First-principles data

We ran PET-MAD-S 1.6 (machine-learned potential) on Li₂TiF₆ (space group No. 136) (-4.5% isotropic strain within the (001) plane) and found that its min. optical phonon freq. at Γ (imag. as negative) is 37.62 cm-1. We ran PBE+D3(BJ) on GdOBr (space group No. 129) and found that its min. optical phonon freq. at Γ (imag. as negative) is 78.01 cm-1. When Al2BAs3 (space group P3m1) is calculated with CHGNet 0.3.0 (machine-learned potential), the stiffness matrix element C44 is 10.21 GPa, the VRH Poisson's ratio is 0.410, the empirically predicted hardness H_V is 1.836 GPa, the longitudinal sound velocity v_l (polycrystalline) is 4.439 km/s, the shear sound speed (polycrystalline) is 1.735 km/s and the Debye temperature from elastic constants is 216.3 K. We ran PBEsol on a 2D sheet of ZrPtS₄ (+1% in-plane uniaxial strain perpendicular to the shortest lattice vector) and found that its energy relative to the unstrained structure is 0.479 meV atom⁻¹ and its in-plane uniaxial stress (+ tensile, − compressive) is 0.497 N/m. We ran SevenNet-0 (machine-learned potential) on Ta₈C₅ (space group No. 166) and found that its ΔH_f is -0.64 eV/atom. When ordered Ga₀.₈₇₅Al₀.₁₂₅P (space group No. 115) (+2.4% isotropic strain within the (001) plane) is calculated with r2SCAN+D3(BJ), the conduction-band effective mass is 0.33 m_e. We ran r2SCAN+D3(BJ) on K3NbO8 (space group I-42m) and found that its computed direct gap E_g,dir is 3.434 eV. We ran PBE on matlockite PbFCl (at 6 gigapascals) and found that its conduction-band effective mass is 0.39 m_e.